First-principles data

Q: What does r²SCAN+rVV10 give for the reaction Si-O + H2O → Si-OH + H-O of one molecule with one Si-O bond in carbon-doped oxide (SiCOH) with two CH3 for every three Si (amorphous Si$_{27}$C$_{18}$O$_{45}$H$_{54}$ model) (at one 1.63 Å bond picked for a low transition state, with the attacked Si bonded to 4 O, and the leaving O to 2 Si at an angle of 126° to the bond, at the transition state) (remark: the glass is a bond-switching model)?
A: The imag. freq. (rest of host fixed) is 821 cm-1, the separation between the Si under attack and the departing O is 1.93 Å, the d(Si–O) between the attacked atom and the O from the molecule is 1.79 Å, the interatomic distance between the reacting molecule's O and the migrating H is 1.16 Å and the O(leaving)–H(transferred) distance is 1.25 Å.

Task: estimate the HSE06 result for O interstitial in amorphous InGaZnO$_{4}$ (cooling rate 270 K/ps) (at a site where it rests at charge 0 as a peroxide ion, with O bonded to Zn at 2.02 Å, Ga at 2.06 Å, and O bonded to Ga at 1.98 Å, Zn at 2.03 Å, Fermi level at the conduction band minimum, against ½O2) (remark: a learned potential made the glass; not checked against measurements, and a related check on crystals missed; one site in one model; includes a lasting rearrangement of the glass).
Answer: charged-state formation energy (q = 0) 0.54 eV and charged-state formation energy (q = -2) -1.89 eV

Q: What does HSE06 on r²SCAN geometries give for an O atom (bonded to 3 In and 1 Zn at 2.14 to 2.20 Å) in amorphous 3:1:2 indium-gallium-zinc oxide (defect-free, quenched sample 6) (remark: such values missed their lab check; a learned potential made the glass)?
A: The electric quadrupole coupling constant C_Q of the O-17 nucleus is -1.52 MHz.

Q: What does rev-vdW-DF2 give for the elementary step CH$_{3}$N(C)CH$_{2}$* + * → CH$_{3}$NC* + CH$_{2}$* on Mo(110) (remark: this method missed its lab check)?
A: The intrinsic activation energy of the surface step, from the adsorbed reactant is 0.59 eV.

Q: What does PBE0-D3(BJ) give for the gas-phase reaction Mo(N(CH3)2)4 → MoH(N(CH3)2)3 + CH3NCH2 (remark: the same calculation in ωB97M-V missed its lab check on main-group barriers; the saddle lies below the separated products; the products need a change of spin)?
A: The enthalpy barrier at 298 K for one step is 120.5 kJ mol⁻¹ and the one-step entropy of activation (298 K, 1 bar) is 6 J/(mol K).

Q: What does r²SCAN-D4/SMD//B3LYP-D4 give for the aqueous cleavage of the Si-Si bond of Si(AsH2)(SiH3)(OH)-SiH3 (a cluster model of silicon with arsenic) by HF (3 further explicit waters, etchant at 1 mol/L, an alternative to the lowest path found, associative path) (remark: this method missed its lab check)?
A: The ΔG‡ at 25 °C (maximum rise in G from the reactants or any prior minimum) is 96.6 kJ mol⁻¹.

Task: estimate the HSE06 on r²SCAN geometries result for Li occupying an interstitial site at an APB on the (110) plane of InP in F-43m, #216 (after sliding sideways from the ideal structure, charge +1) (remark: not checked against measurements; the reference site may not be converged).
Answer: E$_{seg}$ at the most favorable fault site, negative for attraction to the fault 0.261 eV and segregation energy at the lowest-energy site near the fault (negative = bound) 0.000 eV

Task: estimate the RPBE//r²SCAN+rVV10 result for the etch step *NbO + *F → NbOF(g) (the Nb is an adatom, and takes F from the terrace) on Nb(110) with a terrace F coverage of 3.3 nm⁻² (1.23 nm² cell) (remark: not checked against measurements; its electronic state is in doubt; the open-shell product is less sure).
Answer: largest cumulative energy rise from any state to a later one on the reaction and desorption pathway 3.55 eV